compound	symmetry	functional	remark	result
ScMg8Au6	R-3	r²SCAN	metallic, and in good metals electrons carry most of the heat	bulk over shear modulus 2.41; longitudinal sound speed 3.88 km/s; transverse sound speed 2.00 km/s; mean sound speed 2.24 km/s; Debye temperature 245 K; minimum lattice thermal conductivity 0.59 W/(m K)
hexagonal La₃CoWO₆S₃	P6₃/m, hexagonal	r²SCAN with spin–orbit coupling	-	valence spin splitting 0.00 meV; valence spin splitting coefficient α 0.00 eV Å; conduction spin splitting 0.00 meV; conduction spin splitting coefficient α 0.00 eV Å
Pd2Se	C2/c	r²SCAN	-	reflectance (450 nm) 58 %; reflectance (550 nm) 61 %; reflectance (633 nm) 63 %; reflectance (650 nm) 63 %
BaSrSnBr6	P42nm	r²SCAN+rVV10	-	energy above hull 98 meV/atom; cohesive energy 3.68 eV/atom; density 3.83 g/cm³; formation energy with spin-orbit coupling -1.835 eV/atom
orthorhombic K₂NiMo₂O₈	Cmce, orthorhombic	r²SCAN+U shifted to the HSE06 gap	-	refractive index at 589 nm (along a) 1.88; refractive index at 589 nm (along b) 1.89; refractive index at 589 nm (along c) 1.90
triclinic C₂₂H₂₄Cl₂N₂O₄	P1̄, triclinic	r²SCAN+rVV10 shifted to the HSE06 gap	-	refractive index at long wavelengths 1.78; electronic permittivity 3.16; refractive index at 589 nm 1.85; birefringence at long wavelengths 0.333; birefringence at 589 nm 0.433; onset of direct absorption at 1 per μm 3.37 eV
orthorhombic AgBi₂RuO₈	Cmmm, orthorhombic	r²SCAN	-	largest spin moment within a sphere 1.26 μB
monoclinic YSe₃	C2, monoclinic	r²SCAN+rVV10	-	mean Bader basin volume (Y) 15.1 Å³; mean Bader basin volume (Se) 31.4 Å³
hexagonal K₃ErSi₂O₇	P6₃/mcm, hexagonal	r²SCAN	-	mean Bader basin volume (K) 19.4 Å³; mean Bader basin volume (Er) 12.9 Å³; mean Bader basin volume (Si) 2.8 Å³; mean Bader basin volume (O) 16.8 Å³
monoclinic ZnNiF₄	C2/c, monoclinic	r²SCAN+U shifted to the HSE06 gap	-	refractive index at 589 nm (along b) 1.56; refractive index at 589 nm (at 59° from c) 1.57; refractive index at 589 nm (at 15° from a) 1.57
hexagonal Ti₂PtGa₃	P6₃/mmc, hexagonal	r²SCAN	-	states at Fermi level with spin-orbit coupling 0.36 per eV per atom
monoclinic Mg₅MnO₆	C2/m, monoclinic	r²SCAN+U	-	volume 9.6 Å³/atom